DFT results

compound	case	functional	net magnetization [μB per atom]
Mn3Zr3Ge2Si	film with its surfaces parallel to the (10-10) planes, about 11 Å thick, orientation given in the ordered crystal's axes, with lead in place of the outermost germanium	hybrid DFT (HSE06)	0.9